Simulation summary

A substitutional Na impurity at the Cu site (Na_Cu) in güggenite (MgCu2O3) (doped with 25% sodium) was studied in r2SCAN meta-GGA, where its near-Fermi-level density of states (DOS, window half-width ≈ 0.4 eV) equals 0.296 states/eV per atom.

The (110) face of ScTe (scandium monotelluride) (P4/nmm, No. 129) (t_film = 5.6 Å) was studied in r2SCAN+SOC (remark: doubtful: it includes the strain energy of another functional's geometry), where its surface energy per unit area equals 0.31 J/m2.

A sheet of SbAt3 (R-3, No. 148) (3 monolayers) was studied in rVV10, where its EA equals 4.34 eV.

Within r2SCAN meta-GGA, the (010) face of In2F3 (C2/m, No. 12) (t_film = 8.6 Å) is found to have a surface energy per unit area of 0.31 J/m2.

Within rev-vdW-DF2, a sheet of Nb3Br8 (remark: doubtful) is found to have an E_vac − EF of 4.59 eV.

Within optB86b-vdW, a substitutional Ag impurity at the Ni site (Ag_Ni) (site 3 of 3) in Ca2IrNi4Sb3 (C222, No. 21) (1 out of 12) (remark: doubtful: it includes the strain energy of another functional's geometry) is found to have a substitution energy of 0.79 eV.

Within HSE12, the (100) face of Y2Au2Bi (P4/mbm, No. 127) (t_film = 3.9 Å) is found to have a calculated VBM–CBM gap of 0.00 eV.

Cu substituting for Mn in Hf2MnB2 (P4/mbm) (1 in 6) was studied in r2SCAN meta-GGA, where its lattice parameter a equals 6.069 Å, its length of lattice vector c equals 3.358 Å, its mean dopant–neighbour distance over the 12 closest atoms equals 2.715 Å and its per-atom volume change ΔV/V0 equals 0.571 %.

Within DFT (PBEsol), a neutral Ni antisite on the Cu site (Ni_Cu) in ZrNiCu4 (F-43m, No. 216) (24-atom host supercell) is found to have a near-Fermi-level density of states (DOS, window half-width ≈ 0.4 eV) of 0.518 states/eV per atom.

Within OFR2, a neutral He interstitial in SrMg7Al5 (Cm) (26-atom cell, from the pure elements) (remark: doubtful: it includes the strain energy of another functional's geometry) is found to have an E_f of 1.76 eV.

Within MACE-MPA-0 (machine-learned potential), the (100) face of PtPd5 (C2/m, No. 12) (t_film = 6.7 Å) is found to have a surface energy per unit area of 1.39 J/m2.

ordered MgSe0.5Te0.5 (P4/mmm, No. 123) was studied in DFT-LDA (remark: doubtful: it includes the strain energy of another functional's geometry), where its formation energy equals -1.01 eV atom⁻¹.

Within r2SCAN meta-GGA, a neutral Sb antisite on the Sn site (Sb_Sn) (6-fold site) in Ni3Sn2Sb2 (P1, No. 1) (35-atom host supercell) is found to have a near-Fermi-level density of states (DOS, window half-width ≈ 0.4 eV) of 0.414 states/eV per atom.

A neutral vacancy on the Te sublattice (V_Te) (site 2 of 2) in CaMo6Te6 (P-6, No. 174) (26-atom host supercell) was studied in HSE06 hybrid DFT, where its calculated largest energy gap near the Fermi level equals 0.267 eV and its calculated gap between the highest occupied and lowest unoccupied levels equals 0.267 eV.

Within HSE06 hybrid DFT, Ca6Pd2Ge (P-62m, No. 189) is found to have a near-Fermi-level density of states (DOS, window half-width ≈ 0.2 eV) of 0.475 states/eV per atom.

The (11-20) face of SrNiAl2 (R3m, No. 160) (t_film = 4.2 Å) was studied in vdW-DF3-opt1, where its E_vac − EF equals 3.72 eV.